compound & symmetry & system & method & result & measured \\
\hline
Cu2CdGeSe2S2 & C2 & - & r²SCAN & density ρ 5.19 g/cm3; energy above the convex hull of competing phases 12 meV per atom; E_coh per atom 3.43 eV atom⁻¹ & - \\
CaYNi2H6 & Fm-3m & - & GGA-PBEsol & density ρ 4.95 g/cm3; energy above the convex hull of competing phases 14 meV per atom; density of states at the Fermi level 0.19 per eV per atom & - \\
Hf₃GeO₈ & I4̄2m & - & r²SCAN & density ρ 9.43 g/cm3; energy above the convex hull of competing phases 12 meV per atom; E_coh per atom 7.11 eV atom⁻¹ & - \\
UWO₆ & P1̄ & spin-restricted & r2SCAN+U & density ρ 6.92 g/cm3 & - \\
delafossite CuRhO2 & R-3m & - & r²SCAN & density ρ 7.04 g/cm3; energy above the convex hull of competing phases -36 meV per atom; E_coh per atom 4.56 eV atom⁻¹ & - \\
Sc₁₅Sb₁₇S₄₈ & P1 & - & r²SCAN & density ρ 3.87 g/cm3; energy above the convex hull of competing phases 48 meV per atom; E_coh per atom 4.21 eV atom⁻¹ & - \\
CsFeO₂ & I4̄2d & - & r2SCAN+U & density ρ 4.94 g/cm3; energy above the convex hull of competing phases -107 meV per atom & - \\
NdDyBiO₄Br & P4mm & - & HSE06 & density ρ 7.57 g/cm3; energy above the convex hull of competing phases 34 meV per atom & - \\
CaY₂Se₃ & P3̄m1 & - & r²SCAN & density ρ 5.12 g/cm3; energy above the convex hull of competing phases -3 meV per atom; E_coh per atom 5.11 eV atom⁻¹; density of states at the Fermi level 0.31 per eV per atom & - \\
MnNiAl2 & Fm-3m & no spin & r²SCAN & density ρ 5.89 g/cm3; E_coh per atom 4.08 eV atom⁻¹; density of states at the Fermi level 0.53 per eV per atom & - \\
CuBe₂AlTe₄ & I4̄ & - & r²SCAN & density ρ 5.16 g/cm3; E_coh per atom 3.45 eV atom⁻¹ & - \\
InTaCl₃ & R3 & - & r²SCAN & density ρ 4.90 g/cm3; energy above the convex hull of competing phases 79 meV per atom; E_coh per atom 4.06 eV atom⁻¹; density of states at the Fermi level 0.09 per eV per atom & - \\
HoCo₂CuB₂ & Cmmm & - & r²SCAN & density ρ 9.23 g/cm3; density of states at the Fermi level 0.326 per eV per atom & - \\
BaCuOSe & P4/nmm & spin-restricted & r²SCAN & density ρ 5.61 g/cm3; E_coh per atom 4.21 eV atom⁻¹; density of states at the Fermi level 1.077 per eV per atom & - \\
γ-TiCu & - & - & r²SCAN & density ρ 6.56 g/cm3; energy above the convex hull of competing phases -10 meV per atom; E_coh per atom 4.43 eV atom⁻¹; density of states at the Fermi level 0.58 per eV per atom & TiCu (amorphous): density 6.25 g/cm³ \\
Ti₃Cu₅ZnIn & R3m & - & r²SCAN & density ρ 7.55 g/cm3; energy above the convex hull of competing phases 52 meV per atom; E_coh per atom 3.88 eV atom⁻¹; density of states at the Fermi level 0.41 per eV per atom & - \\
Ge₃W₂O₁₂ & R3̄c & - & r²SCAN & density ρ 4.84 g/cm3; energy above the convex hull of competing phases 96 meV per atom; E_coh per atom 5.58 eV atom⁻¹ & - \\
LiBO2 & P21/c & - & r²SCAN & density ρ 2.24 g/cm3; energy above the convex hull of competing phases 16 meV per atom; E_coh per atom 5.91 eV atom⁻¹ & density 2.18 g/cm³ \\
Sn₂SbTe & R3̄m & - & r²SCAN & density ρ 6.68 g/cm3; energy above the convex hull of competing phases 52 meV per atom; E_coh per atom 2.90 eV atom⁻¹; density of states at the Fermi level 0.58 per eV per atom & - \\
Rb9In4As7 & P-1 & - & r2SCAN+rVV10 & density ρ 4.21 g/cm3; energy above the convex hull of competing phases 23 meV per atom; E_coh per atom 2.54 eV atom⁻¹ & - \\
K₁₂WO₆ & P3̄ & - & r²SCAN & density ρ 1.85 g/cm3; energy above the convex hull of competing phases 70 meV per atom; E_coh per atom 3.09 eV atom⁻¹; density of states at the Fermi level 0.25 per eV per atom & - \\
TaNbO₄ & Cmmm & - & r²SCAN & density ρ 7.95 g/cm3; energy above the convex hull of competing phases 96 meV per atom; E_coh per atom 7.08 eV atom⁻¹; density of states at the Fermi level 0.45 per eV per atom & - \\
YInO2 & Cm & - & r²SCAN & density ρ 5.43 g/cm3; E_coh per atom 5.57 eV atom⁻¹ & - \\
TiSe₃O₈ & Ia3̄ & - & r2SCAN+rVV10 & density ρ 4.36 g/cm3; energy above the convex hull of competing phases 68 meV per atom; E_coh per atom 4.36 eV atom⁻¹ & - \\
Te2Se & P21212 & - & r²SCAN & density ρ 5.01 g/cm3; energy above the convex hull of competing phases 37 meV per atom; E_coh per atom 2.33 eV atom⁻¹ & - \\
MoO3 & Pna21 & - & r2SCAN+U & density ρ 4.42 g/cm3; energy above the convex hull of competing phases -37 meV per atom & MoO3 (Pnma): density 4.7 g/cm³ (298 K) \\
Hf5AuBi2 & I4/mcm & - & r2SCAN+rVV10 & density ρ 14.52 g/cm3; energy above the convex hull of competing phases 32 meV per atom; E_coh per atom 5.61 eV atom⁻¹; density of states at the Fermi level 0.64 per eV per atom & - \\
BiGeC₂NH₈S₄ & P2₁ & - & r2SCAN+rVV10 & density ρ 3.25 g/cm3; energy above the convex hull of competing phases 24 meV per atom; E_coh per atom 3.72 eV atom⁻¹ & - \\
CaSi(BO3)2 & R-3 & - & r²SCAN & density ρ 3.28 g/cm3; energy above the convex hull of competing phases 64 meV per atom; E_coh per atom 6.49 eV atom⁻¹ & - \\
Ta2GaC MAX phase & P63/mmc & - & r²SCAN & density ρ 13.00 g/cm3; energy above the convex hull of competing phases -11 meV per atom; E_coh per atom 7.17 eV atom⁻¹; density of states at the Fermi level 0.38 per eV per atom & density 13.05 g/cm³ (theoretical density from lattice parameters) \\
ZnSc₈Hf₄Zr₂N₁₅ & C2/m & - & r²SCAN & density ρ 7.40 g/cm3; E_coh per atom 6.73 eV atom⁻¹; density of states at the Fermi level 0.187 per eV per atom & - \\
Pt₂IrSe₄ & R3̄m & - & optB86b-vdW & density ρ 10.75 g/cm3; energy above the convex hull of competing phases 65 meV per atom; density of states at the Fermi level 0.60 per eV per atom & - \\